VSSe (space group No. 186) was studied in PBE+D3(BJ), where its density of states within about 0.4 eV of the Fermi energy equals 0.644 states/eV per atom. Within GGA-PBEsol, Ta5Ge3 (space group No. 69) is found to have a density of states within about 0.4 eV of the Fermi energy of 0.380 states/eV per atom.